Zr3Ti2TaN6 (C2/m) by GGA-PBEsol => lowest optical phonon at the zone centre (negative if imaginary) 129.7 cm⁻¹
ZnCd5STe5 (P3m1, trigonal), Cu at the Cd position (Cu_Cd) (site 4 of 5), 1 out of 15 by r²SCAN => lattice constant a 4.457 Å, lattice constant c 22.16 Å, mean distance from the doped site to its 4 nearest neighbours 2.513 Å, change in volume per atom -1.931 %